Simulation summary

At the hybrid DFT (HSE06) level, a (110) slab of rubidium thallium oxide (RbTlO) in C2/m, monoclinic (10.6-Å-thick slab) shows an average nearest-neighbor distance ⟨dNN⟩ of 2.410 Å, a slab thickness between the outermost nuclei of 10.10 Å and a smallest interatomic separation of 2.175 Å. According to DFT (r2SCAN), a (100) slab of intermetallic SrPd2ZnAl in I-4m2, tetragonal (6.3-Å-thick slab) has an average nearest-neighbor distance ⟨dNN⟩ of 2.639 Å, a slab thickness between the outermost nuclei of 4.312 Å and a smallest interatomic separation of 2.451 Å. According to DFT (r2SCAN), a (10-10) slab of intermetallic ScPd2Sn in P63/mmc, hexagonal (11.6-Å-thick slab) has an average nearest-neighbor distance ⟨dNN⟩ of 2.663 Å, a slab thickness between the outermost nuclei of 10.09 Å and a smallest interatomic separation of 2.599 Å. At the hybrid DFT (HSE06) level, a (100) slab of Cd5STe4 in I-4m2, tetragonal (4.5-Å-thick slab) shows an average nearest-neighbor distance ⟨dNN⟩ of 2.675 Å, a slab thickness between the outermost nuclei of 3.262 Å and a smallest interatomic separation of 2.451 Å. At the hybrid DFT (HSE06) level, the (110) surface of Al2Se3 in Imm2 (14.5 Å film) shows an average nearest-neighbor distance ⟨dNN⟩ of 2.336 Å, a slab thickness between the outermost nuclei of 13.42 Å and a smallest interatomic separation of 2.271 Å. At the DFT (r2SCAN) level, a (100) slab of intermetallic YRh2Zn4 in P42/mnm, tetragonal (7.4-Å-thick slab) shows an average nearest-neighbor distance ⟨dNN⟩ of 2.551 Å, a slab thickness between the outermost nuclei of 6.921 Å and a smallest interatomic separation of 2.443 Å. According to HSE06+D3, a freestanding sheet of P2S3 in Pmn21, orthorhombic (layer number N = 1) has an average nearest-neighbor distance ⟨dNN⟩ of 2.112 Å, a height difference Δz between the highest and lowest atoms of 2.379 Å, an a-axis lattice constant of 4.605 Å and a cell length b of 10.58 Å. According to DFT (r2SCAN), a (100) slab of intermetallic Mn3Ga2Al in Cmmm, orthorhombic (3.8-Å-thick slab) has an average nearest-neighbor distance ⟨dNN⟩ of 2.655 Å, a slab thickness between the outermost nuclei of 2.221 Å and a smallest interatomic separation of 2.642 Å. At the DFT-PBEsol level, a slab model of the (10-10) surface of vanadium molybdenum silicide (VMoSi) (around 12 Å in thickness, indices relative to the ordered structure's axes, outermost V exchanged for Hf) shows an average nearest-neighbor distance ⟨dNN⟩ of 2.461 Å, a height difference Δz between the highest and lowest atoms of 9.846 Å and a separation between a replacement atom and the closest atom in the rest of the thin film of 2.578 Å. According to DFT (r2SCAN), a (11-20) slab of hafnium zirconium boride (HfZrB4) in P6/mmm, hexagonal (6.3-Å-thick slab) has an average nearest-neighbor distance ⟨dNN⟩ of 1.996 Å, a slab thickness between the outermost nuclei of 4.941 Å and a smallest interatomic separation of 1.737 Å. According to DFT-PBEsol, a (100) slab of intermetallic PdAu3In2 in C2/m, monoclinic (5.9-Å-thick slab) has an average nearest-neighbor distance ⟨dNN⟩ of 2.736 Å, a slab thickness between the outermost nuclei of 5.203 Å and a smallest interatomic separation of 2.673 Å. According to DFT (r2SCAN), a (010) slab of Ba4AsSe2 in Cmcm, orthorhombic (15.1-Å-thick slab) has an average nearest-neighbor distance ⟨dNN⟩ of 3.183 Å, a slab thickness between the outermost nuclei of 14.13 Å and a smallest interatomic separation of 3.059 Å. According to DFT (r2SCAN), a (11-20) slab of intermetallic NiPtBi2 in P-3m1, trigonal (8.5-Å-thick slab) has an average nearest-neighbor distance ⟨dNN⟩ of 2.644 Å, a slab thickness between the outermost nuclei of 6.460 Å and a smallest interatomic separation of 2.603 Å. According to DFT-PBEsol, the (110) surface of HfZrGa2 in I41md (6.8 Å film) has an average nearest-neighbor distance ⟨dNN⟩ of 2.633 Å, a slab thickness between the outermost nuclei of 5.523 Å and a smallest interatomic separation of 2.491 Å. According to hybrid DFT (HSE06), a (100) slab of YBO2Se in Cmc21, orthorhombic (5.6-Å-thick slab) has an average nearest-neighbor distance ⟨dNN⟩ of 1.803 Å, a slab thickness between the outermost nuclei of 3.095 Å and a smallest interatomic separation of 1.320 Å. According to DFT-PBEsol, a (100) slab of dysprosium copper silicide (DyCu2Si2) in I4/mmm, tetragonal (7.8-Å-thick slab) has an average nearest-neighbor distance ⟨dNN⟩ of 2.456 Å, a slab thickness between the outermost nuclei of 6.135 Å and a smallest interatomic separation of 2.310 Å. According to DFT (r2SCAN), a (110) slab of intermetallic Ti2Pd2GaBi in I-42d, tetragonal (6.5-Å-thick slab) has an average nearest-neighbor distance ⟨dNN⟩ of 2.544 Å, a slab thickness between the outermost nuclei of 5.054 Å and a smallest interatomic separation of 2.475 Å. At the DFT (r2SCAN) level, a (100) slab of intermetallic Mg3Ru in I4/mmm, tetragonal (8.2-Å-thick slab) shows an average nearest-neighbor distance ⟨dNN⟩ of 2.702 Å, a slab thickness between the outermost nuclei of 6.867 Å and a smallest interatomic separation of 2.583 Å. According to DFT (r2SCAN), a (101) slab of intermetallic Mg4AgGa5 in P4/mmm, tetragonal (8.9-Å-thick slab) has an average nearest-neighbor distance ⟨dNN⟩ of 2.751 Å, a slab thickness between the outermost nuclei of 8.235 Å and a smallest interatomic separation of 2.551 Å. At the DFT (r2SCAN) level, a (110) slab of intermetallic MgLa3Al2 in P4/mmm, tetragonal (7.9-Å-thick slab) shows an average nearest-neighbor distance ⟨dNN⟩ of 3.241 Å, a slab thickness between the outermost nuclei of 5.953 Å and a smallest interatomic separation of 3.161 Å. At the DFT (r2SCAN) level, a (100) slab of Rb2PdSSe in Imm2, orthorhombic (5.6-Å-thick slab) shows an average nearest-neighbor distance ⟨dNN⟩ of 2.741 Å, a slab thickness between the outermost nuclei of 4.281 Å and a smallest interatomic separation of 2.289 Å. At the hybrid DFT (HSE06) level, the (100) surface of In2Ga3Sb5 in I-4m2 (8.9 Å film) shows an average nearest-neighbor distance ⟨dNN⟩ of 2.702 Å, a slab thickness between the outermost nuclei of 7.530 Å and a smallest interatomic separation of 2.634 Å. According to DFT-PBEsol, a (11-20) slab of Li6AsSb in P-6m2, hexagonal (6.7-Å-thick slab) has an average nearest-neighbor distance ⟨dNN⟩ of 2.562 Å, a slab thickness between the outermost nuclei of 4.836 Å and a smallest interatomic separation of 2.461 Å. According to DFT (r2SCAN), a (110) slab of intermetallic CaPtAl4 in Cmcm, orthorhombic (12.1-Å-thick slab) has an average nearest-neighbor distance ⟨dNN⟩ of 2.623 Å, a slab thickness between the outermost nuclei of 11.22 Å and a smallest interatomic separation of 2.433 Å. According to hybrid DFT (HSE06), a (100) slab of barium zinc oxide (BaZnO2) in Pna21, orthorhombic (9.5-Å-thick slab) has an average nearest-neighbor distance ⟨dNN⟩ of 2.056 Å, a slab thickness between the outermost nuclei of 8.453 Å and a smallest interatomic separation of 1.883 Å. At the DFT (r2SCAN) level, a (001) slab of palladium nickel sulfide (PdNi4S8) in F-43m, cubic (9.4-Å-thick slab) shows an average nearest-neighbor distance ⟨dNN⟩ of 2.229 Å, a slab thickness between the outermost nuclei of 7.253 Å and a smallest interatomic separation of 2.197 Å. According to DFT (r2SCAN), a (110) slab of niobium ruthenium telluride (Nb2RuTe4) in C2/m, monoclinic (10.6-Å-thick slab) has an average nearest-neighbor distance ⟨dNN⟩ of 2.665 Å, a slab thickness between the outermost nuclei of 10.03 Å and a smallest interatomic separation of 2.594 Å. At the DFT (r2SCAN) level, the (100) surface of W4Cr5 in I4/mmm (8.9 Å film) shows an average nearest-neighbor distance ⟨dNN⟩ of 2.455 Å, a slab thickness between the outermost nuclei of 7.517 Å and a smallest interatomic separation of 2.147 Å. According to DFT (r2SCAN), a (110) slab of intermetallic FeRhAl2 in P4/mmm, tetragonal (4.1-Å-thick slab) has an average nearest-neighbor distance ⟨dNN⟩ of 2.474 Å, a slab thickness between the outermost nuclei of 2.442 Å and a smallest interatomic separation of 2.472 Å. At the DFT (r2SCAN) level, a (110) slab of intermetallic Pt4PdZn5 in P4/mmm, tetragonal (8.0-Å-thick slab) shows an average nearest-neighbor distance ⟨dNN⟩ of 2.618 Å, a slab thickness between the outermost nuclei of 6.240 Å and a smallest interatomic separation of 2.585 Å. At the DFT-PBEsol level, a (0001) slab of intermetallic Fe5Co2 in R-3m, rhombohedral (11.3-Å-thick slab) shows an average nearest-neighbor distance ⟨dNN⟩ of 2.351 Å, a slab thickness between the outermost nuclei of 10.25 Å and a smallest interatomic separation of 2.304 Å. At the DFT (r2SCAN) level, the (001) surface of NbRhAs2 in Pnma (12.7 Å film) shows an average nearest-neighbor distance ⟨dNN⟩ of 2.511 Å, a slab thickness between the outermost nuclei of 12.10 Å and a smallest interatomic separation of 2.441 Å.